Simulation summary

When Br8 Cd3 Na2 (C2/m, monoclinic) is calculated with r²SCAN+rVV10, the hole mass (at 10° from the normal to the ab plane) is 1.6 m_e, the hole mass (along b) is 3.0 m_e and the hole mass (at 10° from a) is 8.0 m_e.
We ran r2SCAN on Cr1 Cu1 S2 (P3m1, trigonal) and found that its hole mass (in the ab plane) is 1.8 m_e and its hole mass (along c) is 1.2 m_e.
We ran r²SCAN+rVV10 on Ge1 Se4 Sr2 (P2<sub>1</sub>/m, monoclinic) and found that its hole mass (along b) is 0.24 m_e, its hole mass (normal to the bc plane) is 2.0 m_e and its hole mass (along c) is 3.3 m_e.
When Ca1 Cs1 P1 Se4 (P2<sub>1</sub>/m, monoclinic) is calculated with r²SCAN+rVV10, the hole mass (along b) is 0.58 m_e, the hole mass (at 3° from a) is 3.9 m_e and the hole mass (at 3° from the normal to the ab plane) is 20 m_e.
When Hf1 I6 Li2 (R-3, rhombohedral) is calculated with r²SCAN+rVV10, the hole mass (in the ab plane) is 2.3 m_e and the hole mass (along c) is 0.57 m_e.
We ran r2SCAN on Cd3 O2 S1 (Cc, monoclinic) and found that its hole mass (at 6° from c) is 0.50 m_e, its hole mass (along b) is 2.6 m_e and its hole mass (at 6° from the normal to the bc plane) is 2.8 m_e.
We ran r2SCAN on Ca4 F10 Na1 (C2/m, monoclinic) and found that its hole mass (at 29° from [10−1]) is 1.1 m_e, its hole mass (along b) is 7.4 m_e and its hole mass (at 15° from [101]) is 9.7 m_e.
We ran r2SCAN on Li2 Mn3 Pu1 S6 (C2/m, monoclinic) and found that its hole mass (at 2° from [101]) is 0.87 m_e, its hole mass (along b) is 3.0 m_e and its hole mass (at 2° from [10−1]) is 3.4 m_e.
We ran r²SCAN+rVV10 on C<sub>6</sub>H<sub>4</sub>CuN<sub>2</sub>O<sub>10</sub> (C2/c, monoclinic) and found that its hole mass (at 7° from the normal to the bc plane) is 1.8 m_e.
When Ba1 Cl6 La1 Na1 (P-31c, trigonal) is calculated with r²SCAN+rVV10, the hole mass (in the ab plane) is 19 m_e and the hole mass (along c) is 3.9 m_e.
We ran r²SCAN+U+rVV10 on NiCl<sub>2</sub>·2H<sub>2</sub>O (C2/m, monoclinic) and found that its hole mass (along c) is 0.52 m_e.
When Ac1 Ba1 P1 Se1 (R3m, rhombohedral) is calculated with r²SCAN+rVV10, the hole mass (in the ab plane) is 0.87 m_e and the hole mass (along c) is 1.2 m_e.
When Ca3 F3 Se1 (R-3, rhombohedral) is calculated with r2SCAN, the hole mass (in the ab plane) is 3.9 m_e and the hole mass (along c) is 12 m_e.
When Cr2 Cu2 O7 (Fdd2, orthorhombic) is calculated with r²SCAN+U, the hole mass (along a) is 1.1 m_e, the hole mass (along c) is 2.5 m_e and the hole mass (along b) is 11 m_e.
When KDySe2 (R-3m) is calculated with r²SCAN+rVV10, the hole mass (in the ab plane) is 0.49 m_e and the hole mass (along c) is 3.0 m_e.
When Al1 Cu1 O8 P2 Rb1 (P2<sub>1</sub>/c, monoclinic) is calculated with r2SCAN, the hole mass (along [101]) is 9.4 m_e.
When Ag1 Cr1 K1 O4 (P2<sub>1</sub>/m, monoclinic) is calculated with r2SCAN, the hole mass (along a) is 2.8 m_e, the hole mass (along b) is 14 m_e and the hole mass (normal to the ab plane) is 37 m_e.
We ran r²SCAN+rVV10 on C<sub>24</sub>H<sub>14</sub>O<sub>4</sub> (P-1, triclinic) and found that its hole mass (at 4° from [110]) is 5.3 m_e, its hole mass (at 17° from [1−10]) is 15 m_e and its hole mass (at 15° from the normal to the ab plane) is 32 m_e.
We ran r²SCAN+rVV10 on Ag3 Sb1 Se4 (Pmn2<sub>1</sub>, orthorhombic) and found that its hole mass (along a) is 0.44 m_e, its hole mass (along b) is 3.3 m_e and its hole mass (along c) is 7.4 m_e.
We ran r²SCAN+rVV10 on C11H11CaNO7 (P-1) and found that its hole mass (at 14° from [1−10]) is 38 m_e.
We ran r2SCAN on Bi3 O12 Ti3 Y1 (Pc, monoclinic) and found that its hole mass (at 2° from the normal to the ab plane) is 1.9 m_e, its hole mass (along b) is 2.5 m_e and its hole mass (at 2° from a) is 5.5 m_e.
We ran r2SCAN on kotoite (Mg<sub>3</sub>(BO<sub>3</sub>)<sub>2</sub>) and found that its hole mass (along a) is 2.2 m_e, its hole mass (along c) is 8.9 m_e and its hole mass (along b) is 16 m_e.
We ran r²SCAN+rVV10 on Nd1 Se6 Tl3 Tm2 (C2/m, monoclinic) and found that its hole mass (normal to the ab plane) is 0.16 m_e, its hole mass (along a) is 0.44 m_e and its hole mass (along b) is 0.44 m_e.
We ran r²SCAN+rVV10 on ordered W<sub>0.25</sub>Mo<sub>0.75</sub>Se<sub>0.5</sub>S<sub>1.5</sub> (P3m1, trigonal) and found that its hole mass (in the ab plane) is 0.71 m_e and its hole mass (along c) is 3.5 m_e.
When Mg1 O8 Ru2 Sr1 (P-3m1, trigonal) is calculated with r2SCAN, the hole mass (in the ab plane) is 5.3 m_e and the hole mass (along c) is 20 m_e.
We ran r2SCAN on Ca1 Na2 S4 Te1 (Imma, orthorhombic) and found that its hole mass (along c) is 0.41 m_e, its hole mass (along b) is 0.96 m_e and its hole mass (along a) is 2.2 m_e.
We ran r²SCAN+rVV10 on Mn1 S6 Sb4 Se1 (C2/m, monoclinic) and found that its hole mass (along b) is 0.66 m_e, its hole mass (at 14° from [10−1]) is 0.67 m_e and its hole mass (at 19° from [101]) is 1.1 m_e.
We ran r²SCAN+rVV10 on CsNaAgCl3 (P21/m) and found that its hole mass (along b) is 1.4 m_e.
When ZnInSbF6 (P3) is calculated with r²SCAN+rVV10, the hole mass (in the ab plane) is 2.9 m_e and the hole mass (along c) is 2.7 m_e.
When Lu2SiAt2 (R-3m) is calculated with r²SCAN+rVV10, the hole mass (in the ab plane) is 0.42 m_e and the hole mass (along c) is 4.9 m_e.
We ran r²SCAN+U on Co1 La2 O6 Zn1 (R-3, rhombohedral) and found that its hole mass (in the ab plane) is 1.8 m_e and its hole mass (along c) is 1.2 m_e.
When Sr2H2S (P-3m1) is calculated with r2SCAN, the hole mass (in the ab plane) is 0.63 m_e and the hole mass (along c) is 0.62 m_e.